Computed values

RbLuCuTe3 (space group Cmcm, orthorhombic) by r2SCAN+rVV10 → R(450 nm) 24 %, R(550 nm) 18 %, R(633 nm) 13 %, R(650 nm) 12 %
SrLa5Se6 (space group C2/m, monoclinic) by r2SCAN+rVV10 → R(450 nm) 9 %, R(550 nm) 25 %, R(633 nm) 22 %, R(650 nm) 24 %
Rb2CuTe2 (space group C2/m, monoclinic) by r2SCAN+rVV10 → R(450 nm) 14 %, R(550 nm) 8 %, R(633 nm) 6 %, R(650 nm) 9 %
V3Al2 (space group C2/c, monoclinic) by r2SCAN → R(450 nm) 55 %, R(550 nm) 57 %, R(633 nm) 58 %, R(650 nm) 57 %
AuRhTe4 (space group C2/m) by r2SCAN+rVV10 → R(450 nm) 61 %, R(550 nm) 65 %, R(633 nm) 65 %, R(650 nm) 65 %
CaAu4Cd2 (space group I4/mmm, tetragonal) by r2SCAN → R(450 nm) 66 %, R(550 nm) 75 %, R(633 nm) 71 %, R(650 nm) 70 %
In8Bi (space group I4/mmm, tetragonal) by r2SCAN → R(450 nm) 88 %, R(550 nm) 87 %, R(633 nm) 87 %, R(650 nm) 87 %
Ti3NbIr2 (space group Cmmm, orthorhombic) by r2SCAN → R(450 nm) 56 %, R(550 nm) 65 %, R(633 nm) 67 %, R(650 nm) 67 %
La5Ni2Pd5 (space group C2/m, monoclinic) by r2SCAN → R(450 nm) 47 %, R(550 nm) 50 %, R(633 nm) 54 %, R(650 nm) 54 %
CaYAg2 (space group P4/mmm, tetragonal) by r2SCAN → R(450 nm) 42 %, R(550 nm) 43 %, R(633 nm) 50 %, R(650 nm) 58 %
Sr3Ca2Pd2 (space group C2/m, monoclinic) by r2SCAN → R(450 nm) 40 %, R(550 nm) 59 %, R(633 nm) 66 %, R(650 nm) 67 %
La4Zn3Sb8 (space group I-42m, tetragonal) by r2SCAN+rVV10 → R(450 nm) 47 %, R(550 nm) 46 %, R(633 nm) 41 %, R(650 nm) 41 %
Sc4CoCu2Al (space group R-3m, rhombohedral) by r2SCAN → R(450 nm) 45 %, R(550 nm) 44 %, R(633 nm) 46 %, R(650 nm) 46 %
Ca4Hg3Sb (space group I4/mmm, tetragonal) by r2SCAN → R(450 nm) 53 %, R(550 nm) 58 %, R(633 nm) 63 %, R(650 nm) 65 %
InSb2Te4 (space group Cmcm, orthorhombic) by r2SCAN+rVV10 → R(450 nm) 68 %, R(550 nm) 68 %, R(633 nm) 64 %, R(650 nm) 64 %
Sc3CuIn3Si2 (space group P-62m, hexagonal) by r2SCAN → R(450 nm) 51 %, R(550 nm) 51 %, R(633 nm) 55 %, R(650 nm) 55 %